First-principles data

As measured, Cu2SiS3 (Cc) has a density of 3.63 g/cm³ (low-temperature). According to r2SCAN+rVV10, monoclinic Cu2SiS3 (Cc) has a density of 4.04 g/cm³, an energy above competing phases of 3 meV/atom and a cohesive energy of 4.27 eV/atom.